First-principles data

crystal	space group	system	method	remark	result
isolated neutral Zn–Pt atom pair	-	ΔE = E_pair − ΣE_atom, lowest electronic state identified	scalar-relativistic ωB97M-V	not checked against measurements; lacks spin-orbit coupling, which matters here	potential energy of interaction with the atoms 1 Å apart 175.6 eV; potential energy of interaction with the atoms 1.1 Å apart 110.5 eV; potential energy of interaction with the atoms 1.2 Å apart 70.05 eV; potential energy of interaction with the atoms 1.3 Å apart 44.27 eV; potential energy of interaction with the atoms 1.4 Å apart 27.50 eV; potential energy of interaction with the atoms 1.5 Å apart 16.61 eV
the gas-phase ion-pair formation e⁻ + SnMe3Br → SnMe3⁺ + Br⁻ + e⁻	-	-	ωB97M-V//ωB97X-D3(BJ)	not checked against measurements	thermochemical reaction threshold ΔE(0 K) 6.72 eV
WOBr2 adsorbed on W(110)	-	-	rev-vdW-DF2	some starts fell apart, so it may be short-lived	minimum W-W bond length between adsorbate and surface 2.52 Å; nearest surface W distance from adsorbate Br 2.79 Å; nearest surface W distance from adsorbate O 2.10 Å; longest W–Br bond in the adsorbed species 2.62 Å; d_W–O of the adsorbed species 2.12 Å
amorphous indium-gallium oxide (1:5 In:Ga)	-	In atom (bonded to 5 O; 3.88 Å from the defect) at interstitial H (charge -1; as H on metal; nearest metals Ga at 1.6 Å, Ga at 2.0 Å, Ga at 2.4 Å, In at 3.1 Å and Ga at 3.2 Å)	r2SCAN	such values missed their lab check, which had only other elements; a learned potential made the glass; usually not the lowest form at this charge	QCC C_Q for In-115 168 MHz; EFG tensor asymmetry 0.62
SiZr2	I4/mcm, no. 140	Si on Zr's site paired with one Zr vacancy	RPBE	the same calculation in r2SCAN missed its lab check on diffusion in compounds; its lowest form is Si vacancy plus 2 × Si on Zr's site	effective defect formation energy in the stoichiometric compound at 300 °C 5.29 eV
gas-phase reaction HN(CH3)2 + Si(OH)3(Si(OH)3) → SiH(OH)3 + Si(OH)3(N(CH3)2)	-	second reactant: a molecular model of an oxygen vacancy, which is an Si-Si bond; surface modeled: silica	PW6B95-D3(BJ)//ωB97X-D3(BJ)	not checked against measurements	H(TS) − ΣH(isolated starting reactants) at 298 K for step 2 of 2 on the singlet path 24.2 kJ/mol
tungstenite (S2W)	P63/mmc, no. 194	lanthanum substituting for tungsten (LaW)	r²SCAN+rVV10	this charge state isn't settled	minimum La–S interatomic distance in charge state 0 2.67 Å; displacement of La from the lattice site in charge state 0 0.02 Å
free-standing rs-MgO(210) (bulk space group Fm-3m, thickness of 16 cation layers)	-	clean slab	r²SCAN+rVV10	not checked against measurements	effective coordination number (ECoN) of cation layer 7, counted from the surface (average of the two surfaces) 6.0; effective coordination number (ECoN) of cation layer 8, counted from the surface (average of the two surfaces) 6.0
gas-phase dissociative ionization e⁻ + Ta(NtBu)(OH)3 → Ta(NtBu)(OH)2 + OH⁺ + 2 e⁻	-	-	B2GP-PLYP-D3(BJ)//ωB97X-D3(BJ)	not checked against measurements	thermochemical reaction threshold ΔE(0 K) 18.39 eV
gas-phase reaction Mo(OEt)4 → MoH(OEt)3 + MeCHO	-	-	transition-state theory on PBE0-D3(BJ)//ωB97M-V	not checked against measurements; the saddle lies below the separated products	log10[k∞(200 °C)/s⁻¹] -1.1; log10[k∞(300 °C)/s⁻¹] 1.4; log10[k∞(400 °C)/s⁻¹] 3.2
Al3Zr	Pm-3m	interstitial C	r2SCAN	not checked against measurements	ΔEf relative to the most stable C site (Al-rich limit set by E_f = 0 for a native defect) 0.00 eV; ΔEf relative to the most stable C site (Zr-rich limit set by E_f = 0 for a native defect) 0.00 eV; relative formation energy of C (most stable site = 0) at chemical potentials midway between the two limits 0.00 eV
isolated neutral Be–Sb atom pair	-	ΔE = E_pair − ΣE_atom, lowest electronic state identified	scalar-relativistic PBE0	not checked against measurements	potential energy of interaction with the atoms 0.125 Å apart 9320.3 eV; potential energy of interaction with the atoms 0.15 Å apart 6802.5 eV; potential energy of interaction with the atoms 0.2 Å apart 4031.2 eV; potential energy of interaction with the atoms 0.25 Å apart 2553.3 eV; potential energy of interaction with the atoms 0.3 Å apart 1685.3 eV; potential energy of interaction with the atoms 0.35 Å apart 1160.1 eV
Ir(111) with Cu in a quarter of its top layer	-	-	RPBE	the added element's arrangement is assumed	workfunction 5.17 eV
(0001) surface of β-Si3N4 bearing 6.0 NH2 and 6.0 NH per square nanometer	-	band of the symmetric N-H stretch of NH2 bonded to Si (2 modes per cell) at the reacting site after the step N-H* + Hf(NMe2)4 → N-Hf(NMe2)3* + HNMe2, 1.5 nm² surface cell	rev-vdW-DF2	the product may have lower forms	bond length averaged over the stretching bonds 1.022 Å
amorphous In-Ga-Zn-O (In:Ga:Zn = 10:1:1)	-	In atom (bonded to 5 O and 1 H; to 6 O without the defect; 2.31 Å from the defect) at an O vacancy holding two H (charge +2; as one H on metal and a hydroxyl; the missing O was bonded to 4 In; nearest metals In at 2.1 Å, In at 2.2 Å, In at 2.3 Å, In at 2.3 Å and In at 3.4 Å)	r2SCAN	such values missed their lab check, which had only other elements; a learned potential made the glass	QCC C_Q for In-115 145 MHz; EFG tensor asymmetry 0.44
pristine Cu(111)	-	reaction Ru(EtCp)(dmpd) → C14H19Ru* + H* (by C-H scission; Ru(EtCp)(dmpd) = (2,4-dimethylpentadienyl)(ethylcyclopentadienyl)ruthenium), surface cell area 0.88 nm²	RPBE//r²SCAN+rVV10	r2SCAN+rVV10 missed its lab check on barriers; crowded by its periodic images	reaction barrier from the adsorbed state 1.82 eV; TS energy relative to separated reactants 2.34 eV